DFT results

KBiCl2F6 (P6_3/mmc) | r2SCAN | volumetric mass density 3.52 g/cm³ | formation energy ΔEcp relative to the most competing phases 25 meV atom⁻¹ | E_coh 3.01 eV atom⁻¹
Ba6(S3)(SH)2SF6 (P1) | r2SCAN+rVV10 | volumetric mass density 4.42 g/cm³ | E_coh 4.76 eV atom⁻¹
CuScP2Se6 (R3) | rVV10 | volumetric mass density 4.27 g/cm³
CrNbO4 (I41md) | r2SCAN | volumetric mass density 5.32 g/cm³ | formation energy ΔEcp relative to the most competing phases 7 meV atom⁻¹ | E_coh 6.25 eV atom⁻¹
CsRuO3 (P6_3/mmc) | r2SCAN | volumetric mass density 5.18 g/cm³ | formation energy ΔEcp relative to the most competing phases 10 meV atom⁻¹ | E_coh 4.50 eV atom⁻¹
NaMnC4Sb (Cmcm) | r2SCAN+rVV10 | volumetric mass density 3.67 g/cm³ | formation energy ΔEcp relative to the most competing phases 60 meV atom⁻¹ | E_coh 5.61 eV atom⁻¹ | total DOS at the Fermi energy 0.11 per eV per atom
PtSbS (P2_13) | r2SCAN | volumetric mass density 9.52 g/cm³ | formation energy ΔEcp relative to the most competing phases 29 meV atom⁻¹ | E_coh 4.19 eV atom⁻¹ | total DOS at the Fermi energy 0.42 per eV per atom
Na2BeGe3 (Pmm2) | r2SCAN+rVV10 | volumetric mass density 3.58 g/cm³ | formation energy ΔEcp relative to the most competing phases 57 meV atom⁻¹ | E_coh 3.13 eV atom⁻¹ | total DOS at the Fermi energy 0.22 per eV per atom
lanthanum(III) phosphate (I4_1/a) | r2SCAN | volumetric mass density 5.23 g/cm³ | formation energy ΔEcp relative to the most competing phases 59 meV atom⁻¹ | E_coh 6.35 eV atom⁻¹ [experiment: LaPO4 (monazite, P21/c): density = 5.08 g/cm³ (calculated from cell)]
NiS (P42/mmc) | r2SCAN | volumetric mass density 4.82 g/cm³ | E_coh 4.25 eV atom⁻¹ | total DOS at the Fermi energy 0.11 per eV per atom [experiment: NiS (phase not stated): cohesive energy = 189 kcal/mol, or 4.1 eV per atom; NiS (rhombohedral, R3m): density = 5.5 g/cm³]
sulfurous oxychloride (P2_1/c) | r2SCAN+D4 | volumetric mass density 1.96 g/cm³ | formation energy ΔEcp relative to the most competing phases 17 meV atom⁻¹
Co2GaAl4 (Amm2) | r2SCAN | volumetric mass density 5.19 g/cm³ | formation energy ΔEcp relative to the most competing phases 8 meV atom⁻¹ | E_coh 4.18 eV atom⁻¹ | total DOS at the Fermi energy 0.12 per eV per atom